DFT results

rhombohedral Mg2ZrGeO6 [R3] was studied in LDA (remark: doubtful), where its harmonic mean of the directional hole effective masses equals 3.175 m₀.